{"compound": "MgCd2BiClI2", "space_group": "Pm, no. 6", "method": "AM05", "remark": "doubtful: the gap is so narrow that the bands may be crossed or inverted", "calculated minimum direct band gap [eV]": 0.070}
{"compound": "β-tungsten silicide", "method": "hybrid DFT (HSE06)", "calculated minimum direct band gap [eV]": 1.156}
{"compound": "MgBi2Te4", "space_group": "R-3m, no. 166", "system": "sheared by +3.6% between the [0001] and [1-100] axes", "method": "DD-r²SCANH", "calculated minimum direct band gap [eV]": 1.233}
{"compound": "Sc3In2GaN6", "space_group": "P3m1, no. 156", "system": "sheared by +3.38% between the [1-100] and [0001] axes", "method": "evGW@r²SCAN", "calculated minimum direct band gap [eV]": 2.325}
{"compound": "CoAsO4", "space_group": "C2/m, no. 12", "system": "(100)-plane biaxial strain: +2.4%, cell clamped out of plane", "method": "HSE06+D3(BJ)", "calculated minimum direct band gap [eV]": 4.299, "elastic strain energy [meV per atom]": 20.16, "avg. in-plane stress (+ = tension) [GPa]": 12.69}
{"compound": "ordered Mg0.5Cd0.5O", "space_group": "R-3m, no. 166", "system": "(0001) in-plane biaxial strain of +2.4%", "method": "DFT (LDA)", "calculated minimum direct band gap [eV]": 1.727}
{"compound": "LiCdCl3", "space_group": "Pm-3m, no. 221", "method": "GW (G0W0@PBE)", "remark": "doubtful: differences from other cells or methods may come from unequal k-meshes, smearings or other settings", "calculated minimum direct band gap [eV]": 5.026}
{"compound": "8H-zinc monosulfide", "system": "(11-20) in-plane biaxial strain of +0.8%", "method": "DD-RSH-CAM", "calculated minimum direct band gap [eV]": 3.971, "experimental value": "unstrained ZnS (8H, P63mc): band gap 3.83 eV"}